DFT results

At the r²SCAN+rVV10 level, hydroxylated rutile SnO2(110), with 4.7 terminal OH and 4.7 bridging OH per nm², after replacing 9.3 OH per nm² by F (1.29 nm² cell) (remark: from a provisional projection; sensitive to the slab's thickness) shows an initial mean ICOHP of intact Sn–O backbonds, surface Sn later bonded to 1 added F of -4.54 eV and a mean ICOHP per intact Sn–O back bond in the modified surface, surface Sn carrying 1 added F of -4.38 eV.

At the DLPNO-CCSD(T)/CBS//B3LYP-D4 plus ωB97M-V/SMD solvation level, the splitting of Ge(OH)3-OH at its Ge-O bond by HF with water as the solvent (microsolvated by 3 extra waters, 1 mol/L etchant, associative route) (remark: this method missed its lab check) shows a Gibbs free energy of the product complex relative to the separated reactants at 25 °C of 11.7 kJ mol⁻¹.

According to HSE06 on r²SCAN geometries, ZnO (P63mc) with F on 2.08% of the O sites (8.8×10²⁰ cm⁻³) (periodic array of neutral dopants, at the undoped r2SCAN lattice, no spin-orbit coupling) (remark: this method missed its lab check) has a Fermi energy referenced to the VBM of 3.415 eV, a doping-induced increase in optical bandgap of 1.025 eV, a m*_opt (electrons) of 0.415 mₑ and an unscreened plasma frequency of 1.71 eV.

At the ωB97M-V/SMD//B3LYP-D4 level, Si–Cl bond scission by HF2⁻(aq) in the Si(SiH3)3–Cl cluster representing a halogen-etched Si surface (3 more waters included explicitly, 1 mol dm⁻³ etchant, proceeds directly with no adduct) (remark: this method missed its lab check; the change with temperature is unreliable; rough, as its top isn't a saddle) shows an overall free-energy barrier ΔG‡ (80 °C, largest climb from the reactants or any earlier minimum, even an off-pathway one) of 67.0 kJ mol⁻¹ and a common logarithm of the transition-state theory (TST) rate per bond per second in 1 molar etchant at 80 °C of 3.0.

According to r²SCAN with half a core hole, an O atom (neighbours Ga at 1.96 Å (which has 4 O), Ga at 2.00 Å (4 O), Ga at 2.02 Å (5 O), In at 2.17 Å (5 O); 2.41 Å from the defect) at an O vacancy (charge +2; the missing O was bonded to 1 In, 2 Ga and 1 Zn; nearest metals In at 2.3 Å, Zn at 2.3 Å, Ga at 2.4 Å, Ga at 2.7 Å and Ga at 2.9 Å) in amorphous InGaZnO4 (remark: such values missed their lab check; a learned potential made the glass; includes a lasting rearrangement of the glass) has an O K-edge XAS onset shift vs. the same atom in the defect-free structure of -0.18 eV and an O K-edge absorption centroid shift relative to the same atom without the defect of -0.43 eV.

At the a collision-limit estimate on ωB97M-V//PBE0-D3(BJ) level, the gas-phase reaction YMe3 → YMe2 + Me (remark: not checked against measurements) shows a log10 k∞ (s⁻¹), upper bound, 200 °C of -13.5, a log10 k∞ (s⁻¹), upper bound, 300 °C of -8.1 and a log10 k∞ (s⁻¹), upper bound, 400 °C of -4.3.

According to r²SCAN+rVV10//rev-vdW-DF2, the reaction CHCHCCHCH* + O* → CHCHCCHC* + OH* on Ni(111) (remark: the same calculation in rev-vdW-DF2 missed its lab check) has an ETS − EIS, with the reactants adsorbed separately as the initial state of 1.47 eV.

According to optB88-vdW//rev-vdW-DF2, the reaction Co(CH3N(CH2)CH2CH2N(CH3)CH3)* → Co* + CH3N(CH2)CH2CH2N(CH3)CH3* on Al/Co-terminated CoAl(110) (remark: this method puts whole depositions too far uphill; the program warned about an electronic state) has a surface reaction energy ΔE, each adsorbate in its own cell of 0.48 eV.

At the ωB97X-D3(BJ) level, the transition state of the gas-phase ligand exchange PtF6 + AlCl3 → PtClF5 + AlCl2F (triplet path) shows an unsigned imaginary frequency νi of 154 cm^-1, a r(F–Al) for the extra bond linking the two reactants of 1.78 angstrom, a Mayer bond order of the additional F–Al bond between the two reactants of 0.72, a sum of Hirshfeld atomic charges Σq over the fragment from reactant 1 of -0.27 e and a spin density summed over the first reactant's atoms of 0.80.

At the HSE06 on r²SCAN+rVV10 geometries level, Mg-substituted polar orthorhombic HfO2 with Mg on 3.12% of cation sites and 1.56% of the O sites vacant to compensate it (ε = +3% (biaxial), (111) film, Hf31MgO63 SQS supercell, uniform P reversal, spacer and polar layers trading places) (remark: not checked against measurements; may be too low, as this method's own top may lie elsewhere; another path to the same state is lower) shows a ferroelectric switching barrier of 17.6 meV per formula unit.

At the rev-vdW-DF2//r²SCAN+rVV10 level, the reaction Co* + 2 Cl* + C2H6(g) → Co vacancy + CoCl(C2H5)(g) + HCl(g) at a top Co atom (originally bonded to 5 Cl) on CoCl2 (10-14) (surface area of 1.49 nm² per cell) (remark: r2SCAN+rVV10 missed its lab check on which materials etch; another spin state is close in energy) shows an overall reaction energy per removed atom of 3.98 eV.

At the r²SCAN+rVV10 level, the reaction O-[C3H9Si]* + MoO2Cl2 → O-MoO2Cl* + [C3H9Si]Cl at a full inhibitor layer of (diethylamino)trimethylsilane (bound by SiMe3(NEt2) + H* → SiC3H9* + C4H11N; 2.8 per nm²), less one molecule per cell, on a-SiO2 with a surface OH coverage of 4.1 per nm² (A = 1.45 nm² per cell) (remark: one patch of a glass that a learned potential made; the slab has a lower form) shows a dTS(Si–Cl), reacting atoms of 2.52 angstrom, a dTS(Mo–O), reacting atoms of 2.09 angstrom, a dTS(Si–O), reacting atoms of 2.15 angstrom and a dTS(Mo–Cl), reacting atoms of 2.47 angstrom.

According to ωB97X-D3(BJ), the exchange reaction NbCl5(g) + AlH3(g) → NbHCl4(g) + AlH2Cl(g) has a ΔSTS (298 K, 1 bar, singlet, step 2 of 2, vs. separated reactants) of -148.0 J/(mol K) and a ZPE(TS) − ΣZPE(separated reactants) for step 2 of 2 on the singlet path of 13.0 kJ mol⁻¹.

According to r²SCAN with HSE06 band edges, P on O's site in wurtzite BeO (P63mc) (in the growth that favours it most, with chemical potentials relative to the elements of -0.48 eV for P and -5.72 eV for O) (remark: not checked against measurements) has a defect formation energy at the valence band maximum (q = +2) of 0.10 eV, a defect formation energy at the valence band maximum (q = +1) of 3.14 eV, a defect formation energy at the valence band maximum (q = 0) of 6.26 eV, a defect formation energy at the valence band maximum (q = -1) of 10.79 eV and an E_form (EF at midgap) of 6.00 eV.

According to r²SCAN+rVV10//rev-vdW-DF2, Rh(CH2CHCH2)2 on the (111) surface of rhodium (remark: the same calculation in rev-vdW-DF2 missed its lab check; the slab's lower magnetic state isn't used) has a formation energy E_f with respect to solid rhodium and gaseous CH4 and H2 of 5.27 eV.

According to HSE06-D3(BJ)//r²SCAN+rVV10, the reaction F* + RuO4 → RuO4F* (bound by one of its O in the place of that F) on amorphous HfO2 with 6.7 F per nm² (1.19 nm² cell) (remark: r2SCAN+rVV10 missed its lab check on barriers; one patch of a glass that a learned potential made; the slab has a lower form) has an activation energy from the adsorbed state of 1.68 eV and a transition-state energy relative to the separated reactants of 0.78 eV.

According to r²SCAN+rVV10 with HSE06 band edges, Cd on W's site in 2H-WSe2 (P63/mmc) (in the growth that favours it most, with chemical potentials relative to the elements of -1.45 eV for Cd and -1.83 eV for W) (remark: not checked against measurements) has a defect formation energy at the valence band maximum (q = +1) of 4.00 eV, a defect formation energy at the valence band maximum (q = 0) of 4.13 eV, a defect formation energy at the valence band maximum (q = -1) of 4.58 eV, a defect formation energy at the valence band maximum (q = -2) of 5.74 eV, a defect formation energy at the valence band maximum (q = -3) of 7.32 eV and an E_form (EF at midgap) of 3.83 eV.

At the r²SCAN+rVV10 level, one CH4 molecule in organosilicate glass (SiCOH) with CH2 as a quarter of its bridges (modelled as Si32C16O48H32) (at one cell's bottleneck, in a ring of 11 Si, 5 C and 6 O atoms, centred 1.43 Å from the nearest atom of the undisturbed glass, closest contact H to H 1.79 Å, at the transition state) (remark: the glass is a bond-switching model) shows a net charge of the molecule from Bader analysis of 0.00 e, a maximum intramolecular bond distance of 1.090 angstrom, a largest single-atom displacement of the glass network of 2.13 angstrom and an energy cost of deforming the glass of 1.03 eV.

According to r²SCAN, La/Ta co-substituted Pca2₁ ZrO2 (La on 6.25% of cation sites, Ta on 6.25% of cation sites) (unstressed, one Zr28La2Ta2O64 SQS, uniform polarization inversion, polar → tetragonal → reversed polar) (remark: not checked against measurements; probably an upper bound) has a ferroelectric switching barrier of 29.3 meV per formula unit.

At the r²SCAN+rVV10 level, the reaction AsH3(g) → AsH2* + H* (dissociative adsorption) at the two atoms of one dimer (bare Si and bare Si) on clean Si(001)-2×1, calculated in a cell of four dimers (1.18 nm² cell) shows a formed As-Si bond length in the final state (FS) of 2.38 angstrom and a formed H-Si bond length in the final state (FS) of 1.49 angstrom.

At the vdW-DF2 level, (benzene)(1,3-cyclohexadiene)ruthenium adsorbed on bare RuAl(110) (coverage 1.00 per nm², intact) (remark: partly dissociated, with a bond stretched by over 18%; at best metastable, as a reacted form is lower in r2SCAN+rVV10) shows a shortest Ru_ads–Al_surf bond distance of 2.53 angstrom.

At the r²SCAN + transition-state theory with a kT/h prefactor level, a regular O atom near the interface of amorphous Al2O3 on amorphous In3GaZn2O8 (1.4 Å into the amorphous In3GaZn2O8 from interface 2, total charge +1, reaction: O-H → H on another O, sought towards the channel's middle) (remark: one path at one site in one model; not checked against measurements) shows a decadic logarithm of the forward rate constant in 1/s, corrected for zero-point energy, at 125 °C of 10.9, a decadic logarithm of the forward rate constant in 1/s, corrected for zero-point energy, at 400 °C of 12.0, a log10 k_−1 (k_−1 in s⁻¹, reverse step, ZPE-corrected) at 125 °C of 3.9 and a log10 k_−1 (k_−1 in s⁻¹, reverse step, ZPE-corrected) at 400 °C of 7.8.

At the B3LYP-D4/C-PCM level, the first transition state in the aqueous cleavage of the Si-O bond of Si(CH2Cl)(OH)2-OSiH3 (a cluster model of a low-k film or a silane's monolayer) by OH⁻ (3 further explicit waters, etchant at 1 mol/L, associative path; at this point: Si-O forms and H transfer) shows a Si–O distance to the leaving group of 1.669 angstrom, an imag. freq. (abs. value) of 158 cm^-1, an incipient Si–O bond length of 2.382 angstrom and an attack angle relative to the bond to the leaving group of 175 deg.

According to PBEsol ΔSCF on r²SCAN geometries, an O atom (bonded to 2 Si at 1.63 to 1.65 Å with an angle of 125°; 3.9 Å into the amorphous SiO2 from the electrode's outer plane) in a stack of amorphous HfO2 and amorphous SiO2 between TiN(001) electrodes with 1.7 more O per nm² (remark: atoms' shifts narrowly missed their lab check; one small model of the interface; the oxide's binding energies are probably too high) has an O 1s BE (vs. EF, calibrated to one measured line) of 532.16 eV.